Within rev-vdW-DF2, a sheet of SnGeS2 (Pmc21) (4 layers) is found to have an average nearest-neighbor distance of 2.511 angstrom, a thickness excluding van der Waals radii of 19.14 angstrom and an average interlayer distance d of 5.450 angstrom.

Measurements on Bi2GeTe4 (R-3m) find a band gap of 0.18 eV. rhombohedral Bi₂GeTe₄ (#166) was studied in rVV10, where its calculated minimum direct energy gap equals 0.502 eV.

Within PBE+D3(BJ), N_{O} in quartz (O₂Si) (#154) (1 in 18) is found to have a total spin moment m_s of the cell of 1 μB and a maximum local spin moment of 0.519 μB.

S_{Sn} (q = 0) in a sheet of S₂Sn (36-atom cell, Sn-rich) was studied in r2SCAN (remark: doubtful: it includes the strain energy of another functional's geometry), where its defect formation energy equals 4.13 eV.

The (010) surface of ZnGeN2 (P21/c) (6.4 Å film) was studied in PBEsol, where its ionization energy equals 5.83 eV.

The (010) surface of orthorhombic Ge₂NiPt (#26) (6.1 Å film) was studied in PBEsol (remark: doubtful: it includes the strain energy of another functional's geometry), where its surface energy equals 1.97 J/m².

Within r2SCAN, the (101) surface of tetragonal Cu₂Se₂Tl (#139) (11.0 Å film) is found to have an electronic DOS in a window of about ±0.2 eV centered on the Fermi energy of 0.426 states/eV per atom.

Within HSE06, the (112̄0) surface of trigonal Pb₂SSe (#156) (6.3 Å film) is found to have an electron affinity of 3.94 eV.

Within PBE, the (010) surface of orthorhombic HfN₃TiZr (#44) (4.5 Å film) is found to have a work function Φ of 2.73 eV.

tetragonal InLiO (#123) was studied in PBEsol, where its cell parameter a equals 2.983 angstrom and its lattice parameter c equals 4.460 angstrom.

The (112̄0) surface of rhombohedral AlO₃Y (#167) (5.3 Å film) was studied in SevenNet-l3i5+D3(BJ) (machine-learned potential), where its surface energy equals 1.52 J/m².

W_{Te} (q = 0) in a sheet of SeTeW (under +1.2% of biaxial strain in its plane, 36-atom cell) was studied in r²SCAN+rVV10, where its total spin moment m_s of the cell equals 2 μB and its maximum local spin moment equals 1.171 μB.